| compound | symmetry | case | theory | remark | result |
|---|---|---|---|---|---|
| zinc-blende SiGe | F-43m | B on Si's site next to interstitial O, an ordered alloy, charge -1 | DFT-r2SCAN | such values missed their lab check; one k-point can split like atoms by about 0.3 eV | ΔE_B(Ge 2p) w.r.t. perfect bulk (initial-state approx., 1 atom, 1.0 Å from defect center) -0.37 eV; ΔE_B(Si 2p) w.r.t. perfect bulk (initial-state approx., 1 atom, 2.8 Å from defect center) -0.26 eV; ΔE_B(Ge 2p) w.r.t. perfect bulk (initial-state approx., 1 atom, 2.8 Å from defect center) -0.27 eV; ΔE_B(Ge 2p) w.r.t. perfect bulk (initial-state approx., 1 atom, 2.9 Å from defect center) -0.27 eV; ΔE_B(Si 2p) w.r.t. perfect bulk (initial-state approx., 1 atom, 3.0 Å from defect center) -0.42 eV; ΔE_B(Si 2p) w.r.t. perfect bulk (initial-state approx., 1 atom, 3.1 Å from defect center) -0.42 eV |
| diamond-cubic Ge | Fd-3m | (C_Ge–H_i) defect complex, experimental lattice constants, q = -1 | DFT-r2SCAN | such values missed their lab check; one k-point can split like atoms by about 0.3 eV | ΔE_B(Ge 2p) w.r.t. perfect bulk (initial-state approx., 1 atom, 5.3 Å from defect center) -0.24 eV |
| α-quartz GeO2 | - | V_Ge defect, net charge -2 e | DFT-r2SCAN | such values missed their lab check | ΔE_B(Ge 2p) w.r.t. perfect bulk (initial-state approx., 1 atom, 3.1 Å from defect center) -1.62 eV; ΔE_B(Ge 2p) w.r.t. perfect bulk (initial-state approx., 1 atom, 3.2 Å from defect center) -0.58 eV; initial-state O 1s core-level binding energy shift relative to pristine bulk for an atom 3.7 Å from the defect center (3rd highest value among 3 inequivalent site types at that distance) -1.45 eV; initial-state O 1s core-level binding energy shift relative to the pristine crystal for an atom 3.7 Å from the defect center (2nd highest value among 3 inequivalent site types at that distance) -0.91 eV; initial-state O 1s core-level binding-energy shift relative to the perfect crystal (single atom 3.7 Å from the defect center, highest value among 3 inequivalent sites at that distance) -0.79 eV; ΔE_B(O 1s) w.r.t. perfect bulk (initial-state approx., 1 atom, 3.8 Å from defect center) -1.02 eV |